| compound | space group | functional | mean Bader basin volume (Pt) [Å³] | mean Bader basin volume (Cu) [Å³] | mean Bader basin volume (In) [Å³] |
|---|---|---|---|---|---|
| Pt₉CuIn₂ | P4/mmm | r2SCAN | 16.9 | 10.1 | 12.6 |